formula; space group; system; functional; mean surface energy γ [J m⁻²]; average isotropic surface stress (positive = tensile) [N/m]
Al1 N1 Ti2(10-11); R3m; Ti-terminated, with N beneath and, on the other side, Ti-terminated, with Al beneath; DFT-r2SCAN; 2.51; 0.9